The band of the antisymmetric deformation of CH3 bonded to Ge (2 modes per cell) at the reacting site after the step SiH3CH3(g) → SiH3* + CH3* (at neighbouring atoms of two dimers in one row (bare Ge and bare Ge)) on Si(001)-(2×1) surface terminated with hydrogen except at the reaction site (in-plane cell area of 2.4 nm²) was studied in GGA-PBEsol (remark: not checked against measurements; the product may have lower forms; rough, from few k-points), where its IR intensity per cell summed over both in-plane directions equals 3.5 km/mol.